Computed values

r2SCAN+rVV10 run on Ca6N6OW2 (R-3, #148), at 9 GPa finished: m_h* (harmonic average over directions) = 0.869 m0, median ħω of optical transitions = 5.475 eV
PBEsol run on Ag4CuAuNb2Te8 (I-4m2) finished: m_h* (harmonic average over directions) = 0.470 m0
r2SCAN+D3(BJ) run on C6H4Br2O2Se (Pc, #7), at 0.5 GPa (remark: doubtful: two programs disagree under rVV10) finished: m_h* (harmonic average over directions) = 4.575 m0
PBEsol+D3(BJ) run on Mg2Pb2SSe3 (P3m1) finished: m_h* (harmonic average over directions) = 0.976 m0
PBEsol run on Ba2LaO6Sb (Fm-3m, #225) (remark: doubtful) finished: m_h* (harmonic average over directions) = 1.651 m0
MS-PBEl run on Al8C2S7O (Cm), +1.5% biaxial strain in the (010) plane, other dimensions held (remark: doubtful) finished: m_h* (harmonic average over directions) = 0.918 m0
PBEsol run on Ba2MgBi2 (Cmc21) finished: m_h* (harmonic average over directions) = 0.187 m0
r²SCAN run on Na2PdS2 (Cmc2_1, #36) finished: m_h* (harmonic average over directions) = 1.702 m0
HSE06+D3 run on C6H6N2O4S (Cc, #9), +2.25% shear strain between [001] and [010] (remark: doubtful) finished: m_h* (harmonic average over directions) = 2.805 m0
rev-vdW-DF2 run on AuPS2 (Pm, #6) (remark: doubtful) finished: m_h* (harmonic average over directions) = 0.848 m0
PBEsol run on 2H delafossite CuO2Y, -3% biaxial strain in the (0001) plane (remark: doubtful) finished: m_h* (harmonic average over directions) = 7.586 m0
PBEsol run on BaLa2MgS5 (I4/mcm, #140), +2% uniaxial strain along [110], other dimensions held finished: m_h* (harmonic average over directions) = 0.699 m0, E(ε) − E(0) = 2.925 meV atom⁻¹, axial stress under uniaxial loading (tensile positive) = 2.002 GPa